First-principles data

| compound | symmetry | system | functional | result |
|---|---|---|---|---|
| orthorhombic ordered In0.6Al0.4P0.8Sb0.2 | Imm2 | - | DFT-PBEsol | shear modulus (Hill average) 32.91 GPa; Young's modulus (Hill average) 84.92 GPa; Poisson's ratio (Hill average) 0.290; Vickers hardness (empirical estimate) 4.969 GPa; longitudinal speed of sound in a polycrystal 5.090 km/s |
| tetragonal IrCuAl2 | P4/mmm | - | PET-OMAD-S (machine-learned potential) | energy of formation -0.6 eV per atom |
| TiP-type ZrAs | P63/mmc | at 10 GPa | DFT-PBEsol | density of states within about 0.2 eV of the Fermi level 0.268 states/eV per atom |
| cubic TiRuTe | F-43m | - | QSGW | theoretical smallest direct gap 1.769 eV |